First-principles data

## Mg2Hg2ZnSe5 (R3m)
r2SCAN results
enthalpy of formation: -0.83 eV atom⁻¹

## GaVSe4 (P1, no. 1)
PET-OMat-S (machine-learned potential) results
enthalpy of formation: -0.40 eV atom⁻¹